Calculated properties

Within DFT-HSE06, TaNbBi2 (space group Pmm2) is found to have an enthalpy of formation of 0.3 eV per atom.
Within r2SCAN+D3(BJ), Au1 P1 Sr2 (space group Fm-3m) (remark: doubtful: it includes the strain energy of another functional's geometry) is found to have an enthalpy of formation of -1.1 eV per atom.